Computed values

HfO2 (Pca21), Sr on Hf's site next to Y on Hf's site, charge 0, spin 1/2, about C1 symmetry, nucleus: Hf with 7 O at 2.06 to 2.20 Å, 2.12 Å from the atom with the most spin by hybrid DFT (HSE06) (remark: a lower, rearranged state exists; the electron may be partly the host's own; the isotropic part lacks core polarization) => Hf-177 isotropic HFCC -21.5 MHz, ¹⁷⁷Hf anisotropic hyperfine parameter b (A∥ = a + 2b) 0.61 MHz